Simulation summary

r2SCAN meta-GGA run on La₃Rh₂Sb₃ (space group No. 166) finished: cell volume per atom = 28 Å³ per atom
HSE06 hybrid DFT run on KTaMoO₆ (space group No. 100) finished: calculated lowest direct bandgap = 1.74 eV
HSEsol run on KAg₂NbSe₄ (space group No. 40) finished: calculated lowest direct bandgap = 2.25 eV, calculated band gap including spin-orbit coupling = 2.21 eV, volumetric mass density = 4.69 g/cm³, energy relative to the most stable decomposition products = 15 meV per atom
r2SCANh run on LiGaTe₂ (space group No. 122) finished: cell volume per atom = 31 Å³ per atom
r2SCAN+rVV10 run on Bi₄Fe₂O₉ (space group No. 1) finished: largest site-resolved magnetic moment = 3.60 μB, spontaneous magnetization = 0.00 T, min(E_non-FM) − EFM = -304 meV per magnetic atom
r2SCAN+rVV10 run on Hf3MoAs6 (space group Pmc21) finished: cell volume per atom = 18 Å³ per atom
r2SCAN+U run on CdFe6In6SnO21 (space group P63/m) finished: compression modulus = 183 GPa
r2SCAN+U+rVV10 run on V₂OCl₄ (space group No. 12) finished: volumetric mass density = 3.07 g/cm³, energy relative to the most stable decomposition products = 60 meV per atom, N(EF) = 0.29 per eV per atom
PET-MAD, harmonic, on a structure that the potential relaxed and DFT didn't run on Ga₂O₂(SeO₃) (space group No. 2) finished: wavenumber of the lowest-lying q = 0 optical phonon computed with an ML potential (negative for an unstable mode) = 50 cm⁻¹, ω_max(Γ) (MLIP, no LO-TO splitting) = 850 cm⁻¹, phonon ω_min over cell-doubling q (ML potential, < 0 if imaginary) = 36 cm⁻¹, imaginary soft-mode frequency from an ML potential (most negative value, 0 if none) = 0 cm⁻¹, highest phonon frequency from a machine-learned interatomic potential = 877 cm⁻¹, MLIP-predicted mean phonon wavenumber = 375 cm⁻¹
HSE06 hybrid DFT run on ZrSbF₇ (space group No. 67) finished: calculated bandgap = 5.0 eV
r2SCAN+U run on Gd₄MgMnCr₂O₁₂ (space group No. 2) (remark: the magnetic order is undecided) finished: min(E_non-FM) − EFM = -10 meV per magnetic atom
r2SCAN meta-GGA run on ScFe₂Si₂ (space group No. 57) finished: calculated lowest direct bandgap = 0.35 eV